First-principles data

## Y6Se2S3 in P-1, neutral Y vacancy (next to 3 S and 3 Se), 33-atom cell
LDA results
mean density of states in a window of roughly ±0.4 eV centred on E_F: 0.595 states/eV per atom